ordered WTe1.25Se0.75 (Cm)
functional: EV93
remark: doubtful
average electron effective mass: 0.51 mₑ

tin hafnium oxide (SnHfO3) (R-3c)
functional: LDA
average electron effective mass: 0.41 mₑ

strontium calcium telluride (Sr2CaTe3) (P-3m1)
functional: LDA
average electron effective mass: 0.33 mₑ

Sc3In2AlN6 (P2/m)
functional: PBEsol
remark: doubtful
average electron effective mass: 0.28 mₑ

calcium magnesium telluride (Ca2MgTe3) (P-3m1)
functional: LDA
average electron effective mass: 0.38 mₑ

GeMg4O8Sn (F-43m)
functional: LDA
average electron effective mass: 0.30 mₑ

AgAlGaKS4 (I-4)
functional: AK13
average electron effective mass: 0.45 mₑ

lithium scandium selenide (LiScSe2) (R-3m)
functional: mBEEF
average electron effective mass: 0.63 mₑ